Calculated properties

SevenNet-0 (machine-learned potential) gives Ta substituting for Y in CaYPd4Al2 (P-6m2) (1 in 4) a substitutional energy of 2.10 eV.
r²SCAN predicts that half-Heusler ZrNiGe has a polycrystalline longitudinal sound velocity of 6.023 km s⁻¹, a transverse elastic wave velocity in the polycrystal of 3.461 km s⁻¹ and a Debye temperature derived from elastic moduli of 447.4 K.
r²SCAN gives substitutional titanium on the hafnium site (TiHf) in monoclinic Hf2Ta3Nb3C8 (C2/m, #12) (site fraction 1/4) an electronic DOS in a window of about ±0.4 eV centered on the Fermi energy of 0.306 states/eV per atom.
v2-sregTM predicts that a neutral bismuth antisite on the gold site (BiAu) in cubic AuSnBi (F-43m, #216) (supercell of 24 atoms) has an electronic DOS in a window of about ±0.4 eV centered on the Fermi energy of 0.374 states/eV per atom.
r²SCAN gives Sn substituting for In (site 1 of 2) in In2Al4P5As (P3m1) (12.5% Sn) (remark: doubtful: the moment doesn't fit the electron count, so bands are partly filled on this k-mesh) a total magnetic moment per cell of 0.556 Bohr magnetons and a largest single-site spin moment (m_max) of 0.076 Bohr magnetons.
PBEsol+D3(BJ) gives the (001) face of monoclinic SrSeO3 (P2_1/m, #11) (12.5 Å thick film) an electron affinity (EA) of 1.88 eV.
HSE gives rhombohedral Sc2SiTe (R-3m, #166) an electronic DOS in a window of about ±0.2 eV centered on the Fermi energy of 0.115 states/eV per atom.
r²SCAN predicts that a two-dimensional crystal of monoclinic TiMn2S6 (C2/m, #12) (2-layer-thick film) has an ionization potential of 5.92 eV.